{"compound": "transfer of the CF3C(O)CC(CF3)O ligand from adsorbed Cu(CF3C(O)CC(CF3)O) to the Cu(111) surface, giving Cu* and CF3C(O)CC(CF3)O*", "method": "r2SCAN+rVV10//rev-vdW-DF2", "remark": "this method puts whole depositions too far uphill", "reaction energy for separately adsorbed reactants and products [eV]": 0.25}
{"compound": "decomposition of adsorbed Ir(acac)2 to adsorbed Ir(CH3C(O)CC(CH3)O)(acac) and adsorbed atomic hydrogen on Ir(111)", "system": "acac: acetylacetonate", "method": "harmonic transition-state theory on optB88-vdW//rev-vdW-DF2", "remark": "the same calculation in rev-vdW-DF2 missed its lab check on barriers", "decadic logarithm of the forward rate coefficient in s⁻¹ at 200 °C": 5.0, "decadic logarithm of the forward rate coefficient in s⁻¹ at 300 °C": 6.2, "decadic logarithm of the forward rate coefficient in s⁻¹ at 400 °C": 7.1, "log10 of the backward rate constant in site⁻¹ s⁻¹ at 300 °C and unit coverages": 0.7}
{"compound": "amorphous TiO2 surface with an OH density of 4.1 nm⁻²", "system": "reaction MoCl5 → MoCl4* + Cl* at a full inhibitor layer of butylphosphonic acid (bound by BuPO3H2 + OH* → PC4H10O3* + H2O; 3.4 per nm²), 1.46 nm² slab cell, gas phase at 10 Pa", "method": "transition-state theory on r2SCAN+rVV10", "remark": "not checked against measurements; a higher saddle may lie on the way; a product has no bond to the surface, and might desorb; a surface atom is drawn up, over an unknown barrier; an unconfirmed saddle; one patch of a glass that a learned potential made; the product can fall back, so it assumes a further step that takes 1 s; with estimated vibrations", "log10 of the net rate per site in s⁻¹ at 250 °C, ignoring competing reactions": -8.4, "log10 of the net rate per site in s⁻¹ at 400 °C, ignoring competing reactions": -7.5, "log10 of the net rate per site in s⁻¹ at 550 °C, ignoring competing reactions": -8.5}
{"compound": "the reaction Ru(C2H5)Cp(CO)2* → Ru(CH3CH)Cp(CO)2* + H* on Ru(0001) precovered with 1.3 (Cp) per nm²", "system": "1.59 nm² cell", "method": "harmonic transition-state theory on r2SCAN+rVV10//rev-vdW-DF2", "remark": "the same calculation in rev-vdW-DF2 missed its lab check on clean surfaces' barriers; may be too fast, as any rise to the separated fragments isn't counted", "decadic logarithm of the forward rate coefficient in s⁻¹ at 200 °C": 11.3, "decadic logarithm of the forward rate coefficient in s⁻¹ at 300 °C": 11.6, "decadic logarithm of the forward rate coefficient in s⁻¹ at 400 °C": 11.8, "log10(reaction probability per collision from the gas) at 300 °C, site blocking by the layer ignored": 0.0}
{"compound": "monoclinic HfO2", "space_group": "No. 14", "system": "Ru replacing Hf (Ru_Hf), charge +1, spin 3/2, about C1 symmetry, nucleus: Hf with 7 O at 2.03 to 2.22 Å, 3.18 Å from the atom with the most spin", "method": "PBEsol on HSE06 geometries", "local spin population from Voronoi analysis [electrons]": 0.005}
{"compound": "a-In2O3", "system": "O atom (bonded to 3 In at 2.10 to 2.19 Å), no defects, quench #4", "method": "LAK on r2SCAN geometries", "remark": "such values missed their lab check; a learned potential made the glass", "C_Q(¹⁷O) [MHz]": 4.26}
{"compound": "bare W(110) surface", "system": "Mo atom (bonded to 6 F) of intact adsorbed MoF6, adsorption density 0.88 nm⁻²", "method": "RPBE ΔSCF on r2SCAN+rVV10 geometries", "remark": "not checked against measurements; partly dissociated, with a bond stretched by over 18%; at best metastable, as a reacted form is lower; about the mean of a spin-split line; less sure for a transition metal in a compound", "XPS chemical shift of Mo 3d5/2 vs. Mo bonded to 6 F in MoF6(g) (adsorbate-free surface work function added) [eV]": -8.58}
{"compound": "interstitial H in a non-crystalline In-Ga-Zn mixed oxide (In:Ga:Zn = 2:1:1 by moles of metal)", "system": "sample-averaged", "method": "HISS", "remark": "a learned potential made the glass; not checked against measurements", "E_CBM − ε(+1/-1) for the lowest-energy site at each q (hydride only at q = -1) [eV]": -0.67}
{"compound": "ZrO2:Sr (Pca2₁, 3.12% cation-site substitution, 1.56% of O sites vacant for charge balance)", "system": "(111) growth plane, -1% biaxial strain, disorder represented by a single quasi-random Zr31SrO63 supercell", "method": "r²SCAN", "remark": "not checked against measurements", "unit-cell edge length a [Å]": 5.273, "unit-cell edge b [Å]": 5.059, "c-axis lattice parameter [Å]": 5.104}
{"compound": "decomposition of chemisorbed or physisorbed HCHO to surface-bound HCO and H on Al/Ni-terminated NiAl(110)", "method": "harmonic transition-state theory on r2SCAN+rVV10//rev-vdW-DF2", "remark": "the same calculation in rev-vdW-DF2 missed its lab check on barriers", "decadic logarithm of the forward rate coefficient in s⁻¹ at 200 °C": 7.5, "decadic logarithm of the forward rate coefficient in s⁻¹ at 300 °C": 8.5, "decadic logarithm of the forward rate coefficient in s⁻¹ at 400 °C": 9.3, "log10 of the backward rate constant in site⁻¹ s⁻¹ at 300 °C and unit coverages": 8.0, "log₁₀ of the surface reaction probability per collision from the gas phase at 300 °C": 0.0}
{"compound": "gas-phase negative-ion formation process TiH + e⁻ → H + Ti⁻", "method": "ωB97M-V//ωB97X-D3(BJ)", "remark": "not checked against measurements", "Eth (thermochemical, 0 K) [eV]": 2.21}
{"compound": "amorphous SiO2 surface with an OH density of 4.1 nm⁻²", "system": "reaction Mo(CO)6 → Mo(CO)5* + CO at a full inhibitor layer of butyltrihydroxysilane (bound by Si(nBu)(OH)3 + H* → SiC4H11O2* + H2O; 2.8 per nm²), 1.45 nm² slab cell, gas phase at 10 Pa", "method": "transition-state theory on HSE06-D3(BJ)//r2SCAN+rVV10", "remark": "not checked against measurements; from a constrained structure, not a true saddle; one patch of a glass that a learned potential made; the slab has a lower form; with estimated vibrations", "log10 of the net rate per site in s⁻¹ at 150 °C, ignoring competing reactions": -17.0, "log10 of the net rate per site in s⁻¹ at 250 °C, ignoring competing reactions": -13.5, "log10 of the net rate per site in s⁻¹ at 350 °C, ignoring competing reactions": -11.1}
{"compound": "amorphous SiO2 with one OH group to six Si (modelled as Si36O75H6)", "system": "one CO molecule, at one cell's bottleneck, in a ring of 6 Si and 6 O atoms, centred 1.93 Å from the nearest atom of the undisturbed glass, closest contact C to O 2.47 Å", "method": "r2SCAN on r2SCAN+rVV10 geometries", "remark": "not checked against measurements; the glass is a bond-switching model", "percolation barrier for permeation through the glass, measured from the free gas [eV]": 1.60, "overall diffusion barrier along the optimal minimum-energy path (MEP) through the glass, referenced to the lowest-energy site [eV]": 1.71}
{"compound": "gas-phase reaction Ba(NEt2)2 → Ba(NHEt)(NEt2) + C2H4", "method": "ωB97M(2)//PBE0-D3(BJ)", "remark": "not checked against measurements", "molar enthalpy of reaction, Δ_rH_m, at 298 K [kJ mol⁻¹]": 82.2}
{"compound": "hydroxylated monoclinic ZrO2(-111), with 4.5 bridging OH per nm², carrying the product of O-H* + RuCp2 → O-Ru(C5H5)* + CpH", "system": "reaction Ru(C5H5)* + H2 → RuH(C5H5)* + H* (with that H on an atom that held the fragment), 1.33 nm² cell", "method": "rev-vdW-DF2//r2SCAN+rVV10", "remark": "not checked against measurements; the precursor's own reaction is doubtful", "energy change of reaction from isolated reactants to adsorbed products [eV]": -0.45}
{"compound": "surface reaction Al(C2H5)3(ads) + IrF6(ads) → Al(C2H5)3F(ads) + IrF5(ads) on Al/Ir-terminated IrAl(110)", "method": "optB88-vdW//rev-vdW-DF2", "remark": "the same calculation in rev-vdW-DF2 missed its lab check; a bond is so stretched that an adsorbate may be little more than its pieces; the surface itself rearranges; the barrier may be far too high, as the path may not begin at the reactant's lowest pose; only an estimate, as no saddle converged", "ΔE‡ from the separately adsorbed reactants [eV]": 0.96}
{"compound": "gaseous MoCpH(CO)", "system": "name: carbonyl(cyclopentadienyl)hydridomolybdenum", "method": "ωB97M-V//ωB97X-D3(BJ)", "remark": "a ground state's spin is unsure", "Mo 4d component of the MO hosting the attached electron after geometry relaxation of the anion [%]": 66, "C 2p component of the MO hosting the attached electron after geometry relaxation of the anion [%]": 17, "O 2p component of the MO hosting the attached electron after geometry relaxation of the anion [%]": 13, "root-mean-square (RMS) radius of the orbital occupied by the extra electron in the geometry-optimized anion [Å]": 1.7}
{"compound": "H-capped InP(001)-2×2", "system": "neutral S atom on P's site, each dimer carrying one hydrogen atom, supercell area 1.39 nm²", "method": "r2SCAN+rVV10", "remark": "this method missed its lab check; includes a rearrangement of the surface", "segregation energy from the ninth atomic layer to the top atomic layer (a covered site) (negative if favourable) [eV]": -0.16, "segregation energy from the ninth atomic layer to the top atomic layer (a threefold site next to one anion) (negative if favourable) [eV]": -0.41}
{"compound": "isolated Ge⁰–As⁰ atom pair", "system": "lowest electronic state found, head-on collision, vs. center-of-mass energy", "method": "scalar-relativistic r2SCAN", "remark": "not checked against measurements", "minimum approach distance at an energy of 1000 eV [Å]": 0.588, "minimum approach distance at an energy of 3000 eV [Å]": 0.4095}
{"compound": "interstitial O in the Rh(100) subsurface", "system": "10.4 O/nm² adlayer (6 per cell), weakest-bound atom placed in its most stable position at most 2.15 Å beneath the surface, all others adsorbed", "method": "rev-vdW-DF2", "remark": "the layer reconstructs the surface, and other reconstructions may be lower", "maximum host displacement Δr_max due to all O atoms in the cell [Å]": 1.54, "host deformation energy E_def (per cell, all O atoms combined) [eV]": 2.53}
{"compound": "a single Co adatom on 4H-SiC(0001), with one H on each top Si atom", "method": "r2SCAN+rVV10", "closest H separation at the diffusion saddle point (lowest-barrier hop) [Å]": 1.67, "hTS of the easiest hop (zero at the clean surface's outermost atom) [Å]": 0.18, "Bader charge at the saddle point for the most favorable hop [e]": 0.12, "magnitude of the adatom's Hirshfeld magnetic moment (spin only) at the easiest hop's transition state [μB]": 1.15}
{"compound": "isolated Cu⁰–Os⁰ atom pair", "system": "lowest electronic state found, head-on collision, vs. center-of-mass energy", "method": "scalar-relativistic r2SCAN", "remark": "not checked against measurements; lacks spin-orbit coupling, which matters here", "minimum approach distance at an energy of 1 eV [Å]": 1.805, "minimum approach distance at an energy of 3 eV [Å]": 1.714, "minimum approach distance at an energy of 10 eV [Å]": 1.543, "minimum approach distance at an energy of 30 eV [Å]": 1.331, "minimum approach distance at an energy of 100 eV [Å]": 1.084}
{"compound": "cubic Al", "space_group": "No. 225", "system": "unsupported (111) film with a thickness of 1.15 nm, made, number of atomic layers: 5, T: 300 K, transport axis: [1-21]", "method": "PBEsol on rescaled r2SCAN geometries", "remark": "not checked against measurements", "ballistic electrical conductance per unit width with a rigid -0.2 eV shift of the Fermi level [G₀/nm]": 21.0, "ballistic electrical conductance per unit width with a rigid -0.1 eV shift of the Fermi level [G₀/nm]": 21.1, "ballistic electrical conductance per unit width with a rigid +0.1 eV shift of the Fermi level [G₀/nm]": 21.1, "ballistic electrical conductance per unit width with a rigid +0.2 eV shift of the Fermi level [G₀/nm]": 21.5}
{"compound": "amorphous Si3N4 with 4.3 NH2 and 4.3 NH per nm²", "system": "reaction SiH2I2 → SiH2I* + I*, 1.16 nm² cell, gas at 10 Pa", "method": "transition-state theory on ωB97M-V//r2SCAN+rVV10", "remark": "r2SCAN+rVV10 missed its lab check on sticking probabilities; its edge-sharing tetrahedra may be unusually reactive; one patch of a glass that a learned potential made; the adsorbed molecule has a nearly broken bond; the product can fall back, so it assumes a further step that takes 1 s; the slab has a lower form; with estimated vibrations", "log10 of the net rate per site in s⁻¹ at 150 °C, ignoring competing reactions": -3.4, "log10 of the net rate per site in s⁻¹ at 250 °C, ignoring competing reactions": -5.7, "log10 of the net rate per site in s⁻¹ at 350 °C, ignoring competing reactions": -7.2, "log10 of the net rate per site in s⁻¹ at 450 °C, ignoring competing reactions": -8.3}
{"compound": "a-InGaZnO4", "system": "O atom (neighbours Ga at 2.04 Å (which has 5 O), In at 2.05 Å (5 O), In at 2.18 Å (6 O); 2.61 Å from the defect) at interstitial H (charge -1; as H on metal; nearest metals Zn at 1.7 Å, Zn at 1.7 Å, In at 2.6 Å, Ga at 3.3 Å and Zn at 3.3 Å)", "method": "LAK on r2SCAN geometries", "remark": "such values missed their lab check; a learned potential made the glass; usually not the lowest form at this charge", "C_Q(¹⁷O) [MHz]": -4.54, "ηQ": 0.63}
{"compound": "Si2Cl6* on Co/Si-terminated CoSi2(110)", "method": "detailed balance with unit sticking on rev-vdW-DF2", "remark": "this method missed its lab check on binding energies", "log10 k_des (s⁻¹) at 200 °C": 11.5, "log10 k_des (s⁻¹) at 300 °C": 12.4, "log10 k_des (s⁻¹) at 400 °C": 12.9}
{"compound": "decomposition of chemisorbed or physisorbed CH2NH to surface-bound CH2N and H on Ni/Si-terminated NiSi(111)", "method": "RPBE//rev-vdW-DF2", "activation energy from the adsorbed reactant [eV]": 1.51, "apparent activation energy relative to the gas-phase reactant [eV]": -0.19}
{"compound": "tetragonal Co1 Nb4 Si1", "space_group": "No. 124", "system": "structure optimized with r2SCAN", "method": "HSE", "Sharvin conductance per unit area through the (001) plane [×10¹⁵ S/m²]": 0.467, "Sharvin conductance per unit area through the (100) plane [×10¹⁵ S/m²]": 0.403, "Sharvin conductance per unit area through the (110) plane [×10¹⁵ S/m²]": 0.411, "Sharvin conductance per unit area through the (101) plane [×10¹⁵ S/m²]": 0.449, "Sharvin conductance per unit area through the (111) plane [×10¹⁵ S/m²]": 0.443}
{"compound": "threefold-coordinated Ge atom with one dangling bond and three O neighbours, near the interface between GeO2 and Ge(001)", "system": "3.7 Å into the amorphous GeO2 from interface 2, total charge 0, reaction: Ge• + HCl → Ge-Cl + H", "method": "HISS", "remark": "one path at one site in one model; the released atom ends up bonded, not free; an end point may not be fully relaxed; more than one step, with one saddle converged; the path dips below its start; not checked against measurements", "forward energy barrier [eV]": 1.42}
{"compound": "bare Co(0001)", "system": "Cl atom (bonded to Hf, and to Co of the surface; one of 2 alike) of intact adsorbed HfCl4, coverage 1.19 per nm²", "method": "RPBE ΔSCF on r2SCAN+rVV10 geometries", "remark": "its lab check passed, but had no case like this", "Cl 2p3/2 XPS peak position on a Fermi-referenced binding-energy scale calibrated with one measured line [eV]": 198.57}
{"compound": "gaseous Nb(vinyl)Cl4", "system": "name: tetrachloro(vinyl)niobium", "method": "r2SCAN-D4//ωB97X-D3(BJ)", "remark": "not checked against measurements", "IP_vert [eV]": 9.83, "first adiabatic ionization energy (cation relaxes to a rearranged structure) [eV]": 8.42, "E(neutral) − E(anion) with both at the neutral equilibrium geometry [eV]": 2.21, "adiabatic electron affinity [eV]": 2.64, "first VDE of the corresponding monoanion [eV]": 2.79}
{"compound": "gaseous W(NtBu)(NMe2)", "system": "name: (tert-butylimido)(dimethylamido)tungsten", "method": "PBE0-D3(BJ)//ωB97X-D3(BJ)", "remark": "not checked against measurements; a ground state's spin is unsure", "IP_vert [eV]": 6.84, "IE_ad [eV]": 6.16, "E(neutral) − E(anion) with both at the neutral equilibrium geometry [eV]": 0.81, "adiabatic electron affinity [eV]": 0.89, "first VDE of the corresponding monoanion [eV]": 0.94}